DFT results

| Compound | Space group | System | Method | Remark | Number of unpaired spins in charge state 0 | Number of unpaired spins in charge state -1 | Number of unpaired spins in charge state -2 | Local magnetic moment on the K atom in charge state 0, within its PAW sphere [μB] | Local magnetic moment on the K atom in charge state -1, within its PAW sphere [μB] |
|---|---|---|---|---|---|---|---|---|---|
| Ga3AlP4 | P-43m | K on Ga's site, an ordered alloy | DFT (r2SCAN) | the spin is unsure | 2 | 1 | 0.0 | 0.09 | 0.02 |